Calculated properties

Q: What does LDA (VWN) give for the (010) surface of TiSi (Cmmm) (8.3 Å film) (remark: doubtful: it includes the strain energy of another functional's geometry)?
A: The E_surf is 1.50 J/m2.

Task: estimate the MACE-MPA-0 (machine-learned potential) result for WNb3O8 (Pmmm).
Answer: modulus of rigidity (Hill average) 65.30 GPa, Young's modulus E in the Hill approximation 176.8 GPa and highest zone-center phonon frequency of the computed cell 505.8 1/cm

Q: What does GGA-PBE give for the (100) surface of LaPd2Sb2 (P4/nmm) (4.6 Å film) (remark: doubtful: it includes the strain energy of another functional's geometry)?
A: The E_surf is 0.56 J/m2.

Q: What does GGA-PBEsol give for Mo(W)⁰ in ordered W0.5Mo0.5N (P6_3/mmc) (biaxial ε_∥ = +0.75%, (0001) plane in the ordered lattice's basis, cell size 32 atoms)?
A: The DOS near E_F (about ±0.4 eV) is 0.427 states/eV per atom.

Task: estimate the PET-OMat-S (machine-learned potential) result for the (100) surface of GaAl (Aem2) (18.3 Å film).
Answer: E_surf 0.62 J/m2

Task: estimate the GGA-PBEsol result for WCrO6 (Pmma).
Answer: volume per atom 13.6 A^3/atom

Q: What does r2SCAN+rVV10 give for P substituting for S (site 4 of 5) in 15R-ZnS (R3m) (1 in 20) (remark: doubtful: the moment doesn't fit the electron count, so bands are partly filled on this k-mesh)?
A: The total spin moment m_s of the cell is 0.714 Bohr magnetons and the maximum atom-resolved spin moment is 0.178 Bohr magnetons.

Q: What does GGA-PBEsol give for Ti2SnGeO8 (Immm) (remark: doubtful: the cell and its end members may not have kept one structure)?
A: The ΔE_mix vs. Cmmm TiSnO4 and Cmmm TiGeO4 is 7.625 meV atom⁻¹.

Q: What does GGA-PBEsol give for C(N)⁰ in TaNbCN (R3m) (28-atom supercell, referenced to the pure elements)?
A: The E_form is 1.11 eV.

Task: estimate the PBE0@PBE result for Vac(O)⁰ (next to 2 Sb and 1 Zn) in schafarzikite-type ZnSb2O4 (28-atom simulation cell).
Answer: calculated widest gap in the density of states around E_F 2.605 eV and calculated energy of the lowest unoccupied state relative to the highest occupied state 2.605 eV

Q: What does rev-vdW-DF2 give for WSSe (C2/m)?
A: The formation energy from the elements is -0.77 eV per atom.

Task: estimate the revTPSS result for HfTi2CN2 (I4mm) (remark: doubtful: the k-mesh, or the interpolation on it, may be too coarse).
Answer: DOS near E_F (about ±0.4 eV) 0.308 states/eV per atom

Q: What does rVV10 give for Sb(S) (next to 3 Nb) in NbMoS4 (P-6m2) (dopant: Sb, 6.25%)?
A: The lattice parameter a is 3.268 angstrom, the c-axis length is 12.82 angstrom, the average distance from the dopant site to its 3 nearest neighbors is 2.981 angstrom and the relative change in volume per atom is 2.436 %.

Task: estimate the LDA result for double perovskite Sr2LiReO6 (Fm-3m).
Answer: average electron effective mass 0.82 mₑ

Task: estimate the PBE+D3(BJ) result for a nanosheet of TaSe2 (P6_3/mmc) (4-layer).
Answer: mean distance to the closest neighbouring atom 2.596 angstrom, distance between the outermost atomic planes 22.44 angstrom and average layer-to-layer distance 6.354 angstrom

Q: What does rev-vdW-DF2 give for a nanosheet of CuSnO2 (P4mm) (3-layer) (remark: doubtful)?
A: The vacuum work function is 5.40 eV.

Q: What does GGA-PBE give for the Nb2CTe (100) surface (Imm2) (4.8 Å thick layer)?
A: The mean distance to the closest neighbouring atom is 2.246 angstrom, the height difference between the highest and lowest nuclei in the film is 4.453 angstrom and the minimum distance between any two atoms is 1.609 angstrom.

Task: estimate the LDA result for Vac(N)⁰ (site 1 of 6) in InGa5N6 (Cm) (36-atom supercell, referenced to the pure elements) (remark: doubtful: it includes the strain energy of another functional's geometry).
Answer: E_form 2.67 eV

Q: What does GGA-PBE give for the Te5Se (100) surface (C2) (5.8 Å thick layer)?
A: The mean distance to the closest neighbouring atom is 2.973 angstrom, the height difference between the highest and lowest nuclei in the film is 3.215 angstrom and the minimum distance between any two atoms is 2.934 angstrom.

Q: What does GGA-PBEsol give for Vac(O)⁰ (site 2 of 2) in 4H-BaRuO3 (P6_3/mmc) (40-atom simulation cell)?
A: The average outward breathing displacement of the defect's nearest neighbours is -0.072 angstrom and the largest host-atom relaxation distance is 0.198 angstrom.

Task: estimate the PBE+D3(BJ) result for a nanosheet of GaTeCl (Pnnm) (1 layer thick).
Answer: mean distance to the closest neighbouring atom 2.346 angstrom, distance between the outermost atomic planes 5.243 angstrom, lattice parameter a 4.114 angstrom and b-axis length 5.777 angstrom

Q: What does GGA-PBE give for CoNiTe4 (P-3m1)?
A: The volume per atom is 23.1 A^3/atom.

Task: estimate the MEAM (force field) result for PtCu4 (Immm).
Answer: compression modulus 158 GPa

Q: What does PBE+D3(BJ) give for Vac(Nb)⁰ in NbWS2Se2 (P-6m2) (24-atom supercell, referenced to the pure elements)?
A: The E_form is 3.92 eV.

Task: estimate the rev-vdW-DF2 result for the Na3AsS4 (001) surface (P-42_1c) (10.8 Å thick layer) (remark: doubtful: it includes the strain energy of another functional's geometry).
Answer: E_surf 0.42 J/m2

Task: estimate the GGA-PBEsol result for S(W)⁰ in a sheet of ordered Mo0.5W0.5S2 (36-atom simulation cell).
Answer: electron affinity (EA) 5.01 eV

Q: What does PBEsol+D3(BJ) give for In(Sb)⁰ in ordered In0.5Al0.5Sb (I-42d) (32-atom supercell, referenced to the pure elements) (remark: doubtful: it includes the strain energy of another functional's geometry)?
A: The E_form is 1.39 eV.

Task: estimate the r²SCAN result for the MnRhP4 (110) surface (P2/m) (9.7 Å thick layer) (remark: doubtful).
Answer: vacuum work function 5.06 eV

Task: estimate the GGA-PBEsol result for ordered Si0.25Ge0.75O2 (C2).
Answer: modulus of rigidity (Hill average) 26.34 GPa, Young's modulus E in the Hill approximation 52.93 GPa and ΔE_mix vs. P41212 SiO2 and P41212 GeO2 7.060 meV atom⁻¹

Task: estimate the HSE06 result for the KHS (100) surface (P2_1/m) (8.4 Å thick layer).
Answer: calculated band gap 3.99 eV

Task: estimate the LDA result for Cl substituting for O (4-fold site) in H2FeSO5 (C2/c) (1 in 20).
Answer: lattice parameter a 6.779 angstrom, b-axis length 7.868 angstrom, c-axis length 7.402 angstrom, average distance from the dopant site to its 2 nearest neighbors 1.699 angstrom and relative change in volume per atom 4.424 %

Task: estimate the GGA-PBE result for a neutral Ga vacancy in zinc-blende GaN (F-43m) (32-atom cell).
Answer: total spin moment m_s of the cell 3 Bohr magnetons and maximum atom-resolved spin moment 0.423 Bohr magnetons